Computed values

MS2 predicts that a fluorite SrF₂(1 1 0) slab (12.0 Å film) has an ionization energy of 6.60 eV. When SrF2 (Fm-3m) is measured, the ionisation energy is 10.96 eV (printed as work function, Fermi energy plus half the gap).

PBE gives Ta3Fe (Fm-3m) a magnetic moment per atom of 0.08 μB/atom.

AM05 gives orthorhombic NiPdCoMn (Pmm2, #25) an electronic density of states near the Fermi level (within about 0.2 eV) of 0.922 states/eV per atom, a ⟨vF⟩ of 2.462 10⁵ m/s, a spin polarization near the Fermi level of -34.40 % and a maximum site-projected spin moment of 3.222 μ_B.

HSE06@PBE predicts that monoclinic ZrGeO₄ (C2/m, #12) has a theoretical band gap of 5.50 eV.

PET-MAD-S 1.6 (machine-learned potential) predicts that Ag substituting for Ge (next to 3 Se and 3 Te) in Ge3SSeTe (Cm) (under -1.5% of biaxial strain in the (11-20) plane, 1 in 12) has a substitutional energy of -0.33 eV.

PET-OMat-S (machine-learned potential) gives L12 Cu₃Pt a volume of 12.8 Å³/atom.

rVV10 gives a sheet of Cu2SO4 (Fddd) (1 layer) an energy of cleavage of 0.52 J/m^2.

PBE predicts that a Ca_Sr center in cubic ReTiSr₂O₆ (Fm-3m, #225) (1 in 8) has an electronic density of states near the Fermi level (within about 0.4 eV) of 0.343 states/eV per atom, a spin polarization near the Fermi level of 18.38 %, a total magnetization of the cell of 5.231 μ_B and a maximum site-projected spin moment of 1.030 μ_B.

r2SCAN predicts that a sheet of 2H-WTe2 (P63/mmc) (3 layers) has an E_vac − E_CBM of 3.69 eV.

PBEsol gives a Ga_Si center in 3C-SiC (1 in 27) a substitutional energy of 2.63 eV.

LDA gives trigonal AlGa₅As₆ (P3m1, #156) a theoretical largest eigenvalue gap in the neighborhood of the Fermi level of 0.381 eV and a theoretical highest occupied to lowest unoccupied eigenvalue gap of 0.381 eV.

MACE-MPA-0 (machine-learned potential) gives Sn6SiGeO16 (Pmmm) a volume of 11.6 Å³/atom.